DFT results

We ran r2SCAN+rVV10 on tetragonal Hf₅MnRh₄ in P4/mmm (remark: doubtful) and found that its density of electronic states g(E) within roughly 0.2 eV on either side of the Fermi level is 0.728 states/eV per atom. We ran WC on the (111) surface of RhPt3 in Pm-3m (6.7 Å film) (remark: doubtful: it includes the strain energy of another functional's geometry) and found that its surface energy γ is 2.24 J m⁻². We ran r2SCAN on Au substituting for Ni (site 1 of 3) in Ni3Cu in Pmm2 (1 in 24) and found that its cell length a is 2.484 angstrom, its b-axis length is 4.083 angstrom, its c-axis lattice parameter is 4.332 angstrom, its mean dopant–neighbour distance over the 12 closest atoms is 2.567 angstrom and its change in average atomic volume is 2.272 %. When a film with its surfaces parallel to the (100) planes of HfVGa (about 9 Å thick (on the ordered crystal's own axes), with In for the outermost Ga) is calculated with HSE06, the work function φ is 4.15 eV.